L12 Ag3In (100) (top layer 2 Ag, then AgIn) was studied in r2SCAN, where its E_vac − EF equals 4.09 eV.

A defect pair of a substitutional Be impurity at the Al site and a vacant Al site in wurtzite aluminum nitride was studied in HSE06 (remark: Be_Al–v_Al(+2) can rearrange into a lower defect; the host may rearrange around Be_Al–v_Al(+2); Be_Al–v_Al can rearrange into a lower defect; v_Al can rearrange into a lower defect), where its Eb (> 0 is attractive) for p-type limit, EF = Ev equals 2.01 eV.

A vacant As site in Ba2SrAs4 [Fdd2] (site 16b at 0.09 0.33 1.0, in the growth that favours it most) was studied in r²SCAN+rVV10 with HSE06 band edges (remark: further charges may be stable), where its formation energy in the +2 charge state with the Fermi level at the valence band maximum equals 0.60 eV, its formation energy in the +1 charge state with the Fermi level at the valence band maximum equals 0.31 eV and its formation energy in the 0 charge state with the Fermi level at the valence band maximum equals 1.47 eV.

Within r2SCAN, the (103) surface of DyPd2Si2 [I4/mmm] (ending in Pd over Si) is found to have an isotropic part of the surface stress tensor (positive for tension) of 1.1 N/m.

Within r²SCAN with HSE06 band edges, a vacant B site in calcite-type indium borate (remark: further charges may be stable) is found to have a zero-phonon line for hole capture in charge state -1 of 2.56 eV, a reorganization energy for hole capture by the q = -1 defect of 1.47 eV, a free-to-bound emission peak (radiative hole capture, initial q = -1) of 1.09 eV and a photoluminescence linewidth at 300 K for recombination of a valence-band hole with the defect in charge state -1 of 0.70 eV.

AgMnBr4 [C2/m] was studied in r²SCAN+U+rVV10, where its monolayer total magnetic moment equals 4 μB per formula unit, its out-of-plane distance between a layer's outermost nuclei equals 3.19 angstrom, its interlayer spacing in the crystal equals 6.07 angstrom and its minimum interlayer atom–atom distance equals 3.71 angstrom.

A defect pair of a substitutional As impurity at the Si site and an O interstitial in alpha-quartz silica was studied in PBE0, where its (+1/0) CTL above the VBM equals 2.66 eV and its (0/−1) CTL above the VBM equals 3.26 eV.

pyrochlore bismuth platinate (110) (top layer 2 O, then BiPt) was studied in r2SCAN, where its E_vac − EF equals 5.18 eV.

Within r²SCAN with HSE06 band edges, a vacant N site in ZnAlON [Pmc21] (remark: further charges may be stable) is found to have a ZPL (e⁻ capture at q = +3) of 2.75 eV, a lattice relaxation energy for electron capture by the +3 charge state of 1.13 eV, an average phonon energy ⟨ħω⟩ for electron trapping at a defect of charge +3 of 38 meV, a lower limit on the Huang–Rhys factor for electron capture by a center of charge +3 of 29.6, a classical barrier for electron capture by multiphonon emission at a center of charge +3 of 0.58 eV and a PL peak position for radiative electron capture by the +3 charge state of 1.62 eV.

Within HSE06, Sn vacancy in SnTaO3 [C2] (site 2a at 0 0.33 0) (remark: further charges may be stable; From another starting structure this defect rearranged the whole cell, so a lower form exists, its energies are upper limits, and its levels may be wrong) is found to have a (+2/+1) CTL above the VBM of 0.06 eV, a (+2/+1) CTL below the CBM of 0.00 eV, a (+1/0) CTL above the VBM of 0.06 eV and a (+1/0) CTL below the CBM of 0.00 eV.

Within HSE06, La2NCl3 (110) [Ibam] (top layer a half-occupied layer of Cl, then Cl, from the bulk band edges) is found to have an E_vac − E_VBM of 6.68 eV.

A substitutional S impurity at the O site in antifluorite lithium oxide (in the growth that favours it most) was studied in r²SCAN with HSE06 band edges, where its ΔHf (EF = E_VBM + Eg/2) equals 2.05 eV.